crystal	functional	N-H bond length in the transition state (breaking bond) [Å]	chlorine-hydrogen distance in the activated complex (bond being formed) [Å]	ν_imag of the transition state (magnitude, slab frozen) [cm^-1]	net charge on the adsorbate at the saddle point (Bader partitioning) [e]	zero-point energy contribution to the forward activation barrier [eV]
MoO(NH3)Cl4*-to-MoO(HCl)(NH2)Cl3* conversion on Mo/N-terminated beta-Mo2N(001)	rev-vdW-DF2	1.63	1.40	142	-2.01	-0.16